DFT results

- beta-CdH$_{2}$O$_{2}$, (0001)-plane biaxial strain: +2%, cell clamped out of plane: PBE+D3(BJ) (remark: doubtful) shortest distance from O to its first shell of neighbours 0.969 Å, longest distance from O to its first shell of neighbours 0.969 Å